## a free-standing (001) film of 6 cation layers cut from anatase (I41/amd) TiO2, at +2% biaxial strain, bare
r2SCAN+rVV10 results
remark: not checked against measurements; these methods wrongly put other TiO2 phases below rutile
energy relative to the bulk rutile (P42/mnm) phase without strain: 453.3 meV per cation
energy of the equally strained crystal that it was cut from relative to the bulk rutile (P42/mnm) phase without strain: 22.2 meV per cation